The (100) surface of InAg2Sr2 (space group C2/c, No. 15) (10.3 Å film) was studied in HSE06 (remark: doubtful: it includes the strain energy of another functional's geometry), where its surface energy γ equals 0.54 J/m^2.